## Mg5 O6 V1 (C2/m), fluorine-for-oxygen substitution (site 2 of 2), substituted fraction x = 1/18
PBEsol+DMFT results
long-time d-shell moment in the paramagnet (maximum over sites): 3.767 μ_B
highest instantaneous on-site magnetic moment of the d electrons: 3.820 μ_B

## ZrFe4P2 (P42/mnm), neutral P vacancy, 28-atom cell
PBEsol+DMFT results
long-time d-shell moment in the paramagnet (maximum over sites): 1.559 μ_B
highest instantaneous on-site magnetic moment of the d electrons: 2.249 μ_B

## Fe4 Hf1 Mg1 (F-43m)
PBEsol+DMFT results
long-time d-shell moment in the paramagnet (maximum over sites): 0.963 μ_B
highest instantaneous on-site magnetic moment of the d electrons: 1.982 μ_B

## Cr1 Mn1 Si1 V1 (F-43m), neutral vanadium-site vacancy, 32-atom host supercell
PBEsol+DMFT results
long-time d-shell moment in the paramagnet (maximum over sites): 1.268 μ_B
highest instantaneous on-site magnetic moment of the d electrons: 2.281 μ_B

## α-Co$_2$Si
PBEsol+DMFT results
long-time d-shell moment in the paramagnet (maximum over sites): 0.275 μ_B
highest instantaneous on-site magnetic moment of the d electrons: 1.407 μ_B

## Al2 C2 Cr1 Nb3 (P3m1), neutral aluminum-site vacancy (12-fold site), 32-atom host supercell
PBEsol+DMFT results
long-time d-shell moment in the paramagnet (maximum over sites): 0.421 μ_B
highest instantaneous on-site magnetic moment of the d electrons: 2.011 μ_B

## PdFePt5 (Cm)
PBEsol+DMFT results
long-time d-shell moment in the paramagnet (maximum over sites): 2.880 μ_B
highest instantaneous on-site magnetic moment of the d electrons: 3.025 μ_B

## TiS (P63/mmc)
PBEsol+DMFT results
long-time d-shell moment in the paramagnet (maximum over sites): 0.205 μ_B
highest instantaneous on-site magnetic moment of the d electrons: 1.621 μ_B

## P1 Pt5 Ti1 (P4/mmm), tellurium-for-phosphorus substitution, substituted fraction x = 1/4
PBEsol+DMFT results
long-time d-shell moment in the paramagnet (maximum over sites): 0.241 μ_B
highest instantaneous on-site magnetic moment of the d electrons: 1.570 μ_B

## ScCo2 (Fd-3m), neutral Sc-on-Co antisite, 24-atom cell
PBEsol+DMFT results
long-time d-shell moment in the paramagnet (maximum over sites): 0.342 μ_B
highest instantaneous on-site magnetic moment of the d electrons: 1.476 μ_B

## Fe4CoPt2Ni (P4mm)
PBEsol+DMFT results
long-time d-shell moment in the paramagnet (maximum over sites): 2.679 μ_B
highest instantaneous on-site magnetic moment of the d electrons: 2.872 μ_B

## B2 MnPd (Pm-3m)
PBEsol+DMFT results
long-time d-shell moment in the paramagnet (maximum over sites): 3.908 μ_B
highest instantaneous on-site magnetic moment of the d electrons: 3.993 μ_B

## Co1 Cu2 Ni3 (100) (Pmn2$_1$), 3.7 Å thin film
PBEsol+DMFT results
long-time d-shell moment in the paramagnet (maximum over sites): 1.612 μ_B
highest instantaneous on-site magnetic moment of the d electrons: 1.851 μ_B
m*/m$_{band}$: 4.938

## ilmenite NiTiO$_3$ (R-3), gallium-for-titanium substitution, substituted fraction x = 1/8
PBEsol+DMFT results
remark: not the ground state
long-time d-shell moment in the paramagnet (maximum over sites): 1.833 μ_B
highest instantaneous on-site magnetic moment of the d electrons: 1.885 μ_B

## Li2O (Fm-3m), Fe substituting for Li, 1 in 32
PBEsol+DMFT results
long-time d-shell moment in the paramagnet (maximum over sites): 2.858 μ_B
highest instantaneous on-site magnetic moment of the d electrons: 2.885 μ_B

## Pd5 Se1 (100) (C2/m), 7.7 Å thin film
PBEsol+DMFT results
long-time d-shell moment in the paramagnet (maximum over sites): 0.094 μ_B
highest instantaneous on-site magnetic moment of the d electrons: 0.746 μ_B
m*/m$_{band}$: 1.166